* Q³ α-cristobalite SiO<sub>2</sub>(101) surface (4.9 SiOH nm⁻²), band of the Si-O stretch of OH bonded to La and Si (mixed with the Si-O stretch of OH bonded to Si; the lower in wavenumber of 2 such; one mode per cell) at the reacting site after the step La-O-H* + HfCl4 → La-O-HfCl3* + HCl (earlier: LaCp3 binds at O-H and loses Cp as CpH, then H2O replaces the grafted group's Cp with OH, releasing CpH (twice)), slab model with a cell area of 1.6 nm²: r2SCAN+rVV10 (remark: the product may have lower forms) mean length of the stretching bonds 1.644 Å, Cartesian force constant between the bond's two atoms (along the bond) 23.9 eV/Å², share of the named motion in the band 48 %